Calculated properties

| crystal | space group | system | method | IP [eV] | experimental value |
|---|---|---|---|---|---|
| ThAsS | P4/nmm | (100) surface, 7.9 Å film | TM | 4.44 | - |
| MnNi₂S₆ | C2/m | ultrathin sheet, 1-layer slab | HISS | 6.20 | - |
| CsBr3 | Pnma | (010) surface, 16.4 Å film | PBEsol+D3 | 5.98 | - |
| (100)-oriented tetragonal yttrium oxychloride surface | P4/nmm | 3.9 Å thick film | LDA | 7.52 | - |
| Cu2InAlTe4 | I-42m | (100) surface, 6.1 Å film | PBEsol | 4.72 | - |
| La₂Si₂O₇ (lanthanum disilicate) | C2/m | (110)-oriented surface, 11.4 Å thick film | HISS | 7.01 | - |
| (112̄0)-oriented BaTlAs surface | P3m1 | 9.2 Å thick film | HSE06 | 3.60 | - |
| (100)-oriented B₃N₂P surface | I4̄m2 | 8.3 Å thick film | HISS | 5.44 | - |
| Cu2SiO3 | Cmc21 | (110) surface, 14.0 Å film | HSE06 | 6.87 | - |
| AgNO₃ (silver nitrate) | P2₁2₁2 | (001)-oriented surface, 5.1 Å thick film | r2SCAN | 7.10 | - |
| SnO | P212121 | (010) surface, 5.4 Å film | r2SCAN+D3(BJ)-ATM | 5.48 | SnO (P4/nmm): ionisation energy = 4.65 eV (film, p-type, measured in air, photoelectron spectroscopy in air) |
| (110)-oriented ScSeS surface | C2/m | 14.5 Å thick film | LDA | 4.27 | - |